{"formula": "gas-phase dissociative ionization e⁻ + Co(allyl)(CO)3 → Co(CO)3⁺ + allyl + 2 e⁻", "xc": "r²SCAN-D4//ωB97X-D3(BJ)", "remark": "not checked against measurements; the double hybrid and the other functionals disagree", "thermochemical threshold at 0 K [eV]": 10.21}
{"formula": "dissociative electron ionisation of an isolated LuBr molecule (products: Lu, Br⁺, 2 e⁻)", "xc": "ωB97M-V//ωB97X-D3(BJ)", "remark": "not checked against measurements; includes a large, rough spin-orbit shift; an atom's spin-orbit lowering may be too small", "thermochemical threshold at 0 K [eV]": 16.56}
{"formula": "F-atom loss on electron ionization of gaseous SeF₃ (products: SeF₂⁺ + F + 2 e⁻)", "xc": "B2GP-PLYP-D3(BJ)//ωB97X-D3(BJ)", "remark": "not checked against measurements", "thermochemical threshold at 0 K [eV]": 12.46}
{"formula": "gas-phase dissociative ionization e⁻ + TeH(SMe) → TeH⁺ + SMe + 2 e⁻", "xc": "r²SCAN-D4//ωB97X-D3(BJ)", "remark": "not checked against measurements", "thermochemical threshold at 0 K [eV]": 11.07}
{"formula": "electron-attachment-induced cleavage of vapor-phase ZnHF into neutral ZnH and the atomic fluorine anion", "xc": "r²SCAN-D4//ωB97X-D3(BJ)", "remark": "not checked against measurements", "thermochemical threshold at 0 K [eV]": 2.15}
{"formula": "gas-phase electron-impact dissociative ionization Ge(OH)₄ + e⁻ → OH⁺ + Ge(OH)₃ + 2e⁻", "xc": "CCSD(T)//ωB97X-D3(BJ)", "remark": "not checked against measurements", "thermochemical threshold at 0 K [eV]": 17.53}
{"formula": "the gas-phase dissociative ionization e⁻ + CH2FCH2F → CH2FCH2 + F⁺ + 2 e⁻", "case": "parent molecule: 1,2-difluoroethane", "xc": "PBE0-D3(BJ)//ωB97X-D3(BJ)", "thermochemical threshold at 0 K [eV]": 22.08}
{"formula": "the gas-phase ion-pair formation e⁻ + SnMe3(GeH3) → SnMe3⁺ + GeH3⁻ + e⁻", "xc": "r²SCAN-D4//ωB97X-D3(BJ)", "remark": "not checked against measurements", "thermochemical threshold at 0 K [eV]": 7.46}